First-principles data

compound & space group & theory & result & experiment \\
\hline
LiBi & Pm$\bar{3}$m & r2SCAN & crystal density 7.707 g/cm³; ⟨d$_{NN}$⟩ 3.115 Å; a-axis lattice constant 3.597 Å; shortest Bi–X distance (X any atom) 3.115 Å & LiBi (tetragonal, P4/mmm): density 7.43 g/cm³ (X-ray) \\
Ti$_3$Co$_2$NiSi$_3$ & Cm & PET-OMat-S (machine-learned potential) & formation energy per atom -0.38 eV atom⁻¹ & - \\